Task: estimate the r2SCAN molecular dynamics result for the recoil ejection of TiCl from the surface of initially bare TiN(100), then modified (added Cl: 8.4 per nm²) (kick along the outward normal to the group TiCl as a whole, which has 5 Ti-N bonds to the surface and whose Ti lies 2.21 Å below the highest atom, 0.71 nm² cell at 0 K, one trajectory after a recoil of 10.87 eV).
Answer: force pulling the TiCl back (at 10.25 fs) 2.40 eV/Å, force pulling the TiCl back (at 21.51 fs) 3.11 eV/Å, force pulling the TiCl back (at 33.32 fs) 2.96 eV/Å, force pulling the TiCl back (at 46.19 fs) 1.20 eV/Å, force pulling the TiCl back (at 60.48 fs) 0.55 eV/Å and force pulling the TiCl back (at 74.55 fs) 0.82 eV/Å